Computed values

| Formula | Space group | System | Theory | Result |
|---|---|---|---|---|
| trigonal CaY5As4 | No. 164 | compare: mixture | LDA | volume in LDA 26.37 Å³ per atom; formation energy in LDA -1.256 eV per atom |
| trigonal W9Al2Si | No. 165 | - | time-dependent r2SCAN | main peak of electron energy loss by TDDFT 23.6 eV |
| Ca4C3H4 | C2/m | - | r2SCAN | electronic permittivity by r2SCAN 5.14 |
| trigonal Tl3Bi2I9 | No. 164 | - | HSE06 | calculated least direct gap 2.43 eV |
| tetragonal LaHoO2Te | No. 129 | - | r2SCAN | energy of formation -3.3 eV per atom |
| orthorhombic VO (vanadium monoxide) | No. 59 | - | HSE06 | calculated least direct gap 3.59 eV |
| ZnIn2Te4 | I-4 | - | r2SCAN | electronic permittivity by r2SCAN 8.74 |
| rhombohedral La2N | No. 166 | - | PBEsol with the coupling to phonons | Sommerfeld coefficient γ 11.39 mJ/(mol K²) |
| Al2WO6 | P-31m | - | r2SCAN+rVV10 | calculated band gap 2.8 eV |
| rhombohedral Hg2TaVS4 | No. 160 | - | PBEsol | calculated band gap 0.0 eV |
| hexagonal Ta5N6 | No. 193 | - | r2SCAN | energy of formation -1.3 eV per atom |
| SrSnB2O6 | R-3 | temperature: 300 | Boltzmann equation in PET-MAD, on a structure that the potential relaxed and DFT didn't | share of the lattice thermal conductivity that is tunnelling between modes at 300 K by the Boltzmann equation in a learned potential 5 %; share of the heat-carrying phonons' scattering that is by four-phonon collisions at 300 K by the Boltzmann equation in a learned potential 9 %; free path beyond which half of the heat is carried at 300 K by the Boltzmann equation in a learned potential 33.6 nm |